First-principles data

crystal, space group, theory, result
Ba2Pd2Bi, Immm, r2SCAN+rVV10, states at the Fermi level per eV per atom of its element (Ba 5d) 0.36; states at the Fermi level per eV per atom of its element (Pd 4d) 0.29; states at the Fermi level per eV per atom of its element (Bi 6s) 0.030; states at the Fermi level per eV per atom of its element (Bi 6p) 0.59
Rb4Au7Sn2, R-3m, r²SCAN, states at the Fermi level per eV per atom of its element (Au 5d) 0.046; states at the Fermi level per eV per atom of its element (Sn 5s) 0.13; states at the Fermi level per eV per atom of its element (Sn 5p) 0.34
NbCo10B3, Fm-3m, r²SCAN, states at the Fermi level per eV per atom of its element (Nb 4d) 0.32; states at the Fermi level per eV per atom of its element (Co 3d) 0.37; states at the Fermi level per eV per atom of its element (B 2p) 0.13
Sr2PtAlO6, R-3m, r²SCAN, states at the Fermi level per eV per atom of its element (Sr 4d) 0.026; states at the Fermi level per eV per atom of its element (Pt 5d) 0.63; states at the Fermi level per eV per atom of its element (Al 3p) 0.007; states at the Fermi level per eV per atom of its element (O 2p) 0.22
La4CuSn8, Pmm2, r²SCAN, states at the Fermi level per eV per atom of its element (La 5d) 0.57; states at the Fermi level per eV per atom of its element (La 4f) 0.069; states at the Fermi level per eV per atom of its element (Cu 3d) 0.15; states at the Fermi level per eV per atom of its element (Sn 5s) 0.030; states at the Fermi level per eV per atom of its element (Sn 5p) 0.33
Hf3V4P4, Immm, r²SCAN, states at the Fermi level per eV per atom of its element (Hf 5d) 0.42; states at the Fermi level per eV per atom of its element (V 3d) 1.13; states at the Fermi level per eV per atom of its element (P 3p) 0.078
SrNi6Ga12, R-3m, r²SCAN, states at the Fermi level per eV per atom of its element (Sr 4d) 0.13; states at the Fermi level per eV per atom of its element (Ni 3d) 0.29; states at the Fermi level per eV per atom of its element (Ga 4s) 0.064; states at the Fermi level per eV per atom of its element (Ga 4p) 0.17
Fe2Rh3Pt2, Cmmm, r²SCAN, states at the Fermi level per eV per atom of its element (Fe 3d) 0.81; states at the Fermi level per eV per atom of its element (Rh 4d) 1.13; states at the Fermi level per eV per atom of its element (Pt 5d) 0.41
YNi2Zn10, Fmmm, r²SCAN, states at the Fermi level per eV per atom of its element (Y 4d) 1.12; states at the Fermi level per eV per atom of its element (Ni 3d) 0.61; states at the Fermi level per eV per atom of its element (Zn 3d) 0.010
Hf2Ru3Ga, P4/mmm, r²SCAN, states at the Fermi level per eV per atom of its element (Hf 5d) 0.27; states at the Fermi level per eV per atom of its element (Ru 4d) 0.30; states at the Fermi level per eV per atom of its element (Ga 4s) 0.022; states at the Fermi level per eV per atom of its element (Ga 4p) 0.21
CsNaAu, I4/mmm, r²SCAN, states at the Fermi level per eV per atom of its element (Au 5d) 0.015
SrRhSn4, Cmcm, r²SCAN, states at the Fermi level per eV per atom of its element (Sr 4d) 0.23; states at the Fermi level per eV per atom of its element (Rh 4d) 0.44; states at the Fermi level per eV per atom of its element (Sn 5s) 0.080; states at the Fermi level per eV per atom of its element (Sn 5p) 0.34
HfZrTiNi3PdAs4, Pm, r²SCAN, states at the Fermi level per eV per atom of its element (Hf 5d) 0.25; states at the Fermi level per eV per atom of its element (Zr 4d) 0.33; states at the Fermi level per eV per atom of its element (Ti 3d) 0.42; states at the Fermi level per eV per atom of its element (Ni 3d) 0.18; states at the Fermi level per eV per atom of its element (Pd 4d) 0.068; states at the Fermi level per eV per atom of its element (As 4s) 0.005
CeAm2O6, P-3m1, r²SCAN, states at the Fermi level per eV per atom of its element (Ce 5d) 0.024; states at the Fermi level per eV per atom of its element (Ce 4f) 0.15; states at the Fermi level per eV per atom of its element (Am 6d) 0.039; states at the Fermi level per eV per atom of its element (Am 5f) 1.73; states at the Fermi level per eV per atom of its element (O 2p) 0.23
FeNi15Ge4, P4/mmm, r²SCAN, states at the Fermi level per eV per atom of its element (Fe 3d) 0.091; states at the Fermi level per eV per atom of its element (Ni 3d) 0.56; states at the Fermi level per eV per atom of its element (Ge 4s) 0.010; states at the Fermi level per eV per atom of its element (Ge 4p) 0.086
Zr6AlN, R-3, r²SCAN, states at the Fermi level per eV per atom of its element (Zr 4d) 0.97; states at the Fermi level per eV per atom of its element (Al 3p) 0.23; states at the Fermi level per eV per atom of its element (N 2p) 0.11